Computed values

magnesium cadmium telluride MgCdTe2 [Pmc21, orthorhombic], (110) surface, slab thickness = 7.9 Å
functional: BLYP+D3(BJ)
remark: doubtful: it includes the strain energy of another functional's geometry
surface energy σ: 0.5 J m⁻²

TiFe2Ga [Fm-3m], (110) surface, 4.1 Å film
functional: r2SCAN
surface energy σ: 1.7 J m⁻²

zirconium sulfide ZrS [P4/nmm, tetragonal]
functional: HSE03
electronic density of states near the Fermi level (within about 0.2 eV): 0.593 states/eV per atom
average Fermi velocity: 5.397 10⁵ m/s

chromium titanium germanide CrTi2Ge2 [P4/mbm, tetragonal], tantalum atom occupying a titanium lattice site, sublattice concentration 1/12
functional: PET-OMAD-S (machine-learned potential)
substitution energy: 0.7 eV

Cu2Sn3, (0001) film, about 8 Å thick, with Au for the outermost Cu
functional: PBEsol
⟨d_NN⟩: 2.595 Å
distance between the outermost atomic planes: 7.543 Å
nearest-neighbour distance from a substitution site to the rest of the slab: 2.513 Å

Ti6Ge2Si [P31m, trigonal], neutral titanium-on-germanium antisite, simulation box of 54 atoms
functional: r2SCAN
electronic density of states near the Fermi level (within about 0.4 eV): 0.670 states/eV per atom

Ca4AsBiO [I4mm, tetragonal], hydrogen atom occupying an oxygen lattice site, sublattice concentration 1/5
functional: r²SCAN+D3(BJ)
total spin magnetic moment of the cell: 1 μB
largest atomic spin magnetic moment: 0.090 μB

Pd-Ni-Al compound Pd4NiAl5 [P4/mmm, tetragonal], (110) surface, slab thickness = 8.5 Å
functional: r2SCAN
work function φ: 4.9 eV

zirconium cobalt carbide ZrCoC [P-62m, hexagonal], (10-10) surface, slab thickness = 5.1 Å
functional: r2SCAN
remark: doubtful
spin polarization around the Fermi energy: -38.93 %

chalcopyrite ZnGeAs2, lead atom occupying a germanium lattice site, sublattice concentration 1/10
functional: r2SCAN
substitution energy: 0.6 eV

LuScS2Br2 [Pmm2, orthorhombic]
functional: MACE-MPA-0+D3(BJ) (machine-learned potential)
formation enthalpy: -2.1 eV per atom

Y2O3, (001) film, about 13 Å thick, with Gd for the outermost Y
functional: PBEsol
VBM depth below vacuum: 3.9 eV

Fe-Ni-Pt compound Fe3Ni3Pt [I4mm, tetragonal]
functional: EV93
magnetic moment per atom: 1.5 μ_B/atom

Pt5SSe5Te4 [P3m1, trigonal], antimony atom occupying a selenium lattice site (site 4 of 5), sublattice concentration 1/15
functional: HSE06+D3(BJ)
electronic density of states near the Fermi level (within about 0.4 eV): 0.259 states/eV per atom

barium iridium oxide Ba2Ir3O9 [I23, cubic], antimony atom occupying an iridium lattice site, sublattice concentration 1/6
functional: r2SCAN
lattice parameter a: 9.475 Å
mean dopant–neighbour distance over the 6 closest atoms: 2.002 Å
change in cell volume per atom: 0.729 %

Hf-Pd-Ga compound HfPdGa2 [Pnma, orthorhombic], (100) surface, slab thickness = 13.0 Å
functional: HSE06
work function φ: 4.1 eV